Calculated properties

Within DD-PBE0 on HSE06 geometries, Au on Ga's site in InGaZnO4 [P2/m] (Ga and Zn ordered in rows, charge +1, spin 1/2, about Cs symmetry, nucleus: Ga with 5 O at 1.89 to 2.10 Å, 2.1 Å from the atom with the most spin) (remark: the isotropic part lacks core polarization) is found to have a ⁶⁹Ga isotropic hyperfine coupling of -42.4 MHz and an axial hyperfine coupling constant b of ⁶⁹Ga (with A∥ = a + 2b) of -0.36 MHz.
Ti on Ga's site next to a vacancy of Ga in β-Ga2O3 [C2/m] (charge 0, spin 1, on the Ga site with 4 O at a mean 1.84 Å and the Ga site with 4 O at a mean 1.84 Å, about C2h symmetry, nucleus: Ga with 4 O at 1.83 to 1.88 Å, 3.25 Å from the atom with the most spin, mean of 4 alike) was studied in HSE06 hybrid DFT (remark: the isotropic part lacks core polarization), where its ⁶⁹Ga isotropic hyperfine coupling equals -1.54 MHz and its axial hyperfine coupling constant b of ⁶⁹Ga (with A∥ = a + 2b) equals 0.20 MHz.
Within HSE06 hybrid DFT, the nitrogen-aluminum pair (N_{i}–Al_{Ga}) in GaN (charge +1, spin 1, about Cs symmetry, nucleus: Ga with 4 N at 1.92 to 1.95 Å, 5.44 Å from the atom with the most spin, mean of 2 alike) (remark: the isotropic part lacks core polarization) is found to have a ⁶⁹Ga isotropic hyperfine coupling of 6.36 MHz and an axial hyperfine coupling constant b of ⁶⁹Ga (with A∥ = a + 2b) of 0.87 MHz.
A carbon interstitial (C_{i}) in GaAs (charge 0, spin 1, about Cs symmetry, nucleus: Ga with 4 As at 2.41 to 2.44 Å, 3.52 Å from the atom with the most spin, mean of 2 alike) was studied in PBEsol on HSE06 geometries (remark: the isotropic part lacks core polarization), where its ⁶⁹Ga isotropic hyperfine coupling equals 76.1 MHz and its axial hyperfine coupling constant b of ⁶⁹Ga (with A∥ = a + 2b) equals 6.40 MHz.
A hydrogen interstitial (H_{i}) in GaP (charge 0, spin 1/2, about C3v symmetry, nucleus: Ga with 4 P at 2.35 to 2.38 Å and 1 H at 2.53 Å, 3.9 Å from the atom with the most spin, mean of 3 alike) was studied in HSE06 hybrid DFT (remark: this charge is never the stable one; the isotropic part lacks core polarization), where its ⁶⁹Ga isotropic hyperfine coupling equals 241 MHz and its axial hyperfine coupling constant b of ⁶⁹Ga (with A∥ = a + 2b) equals 8.33 MHz.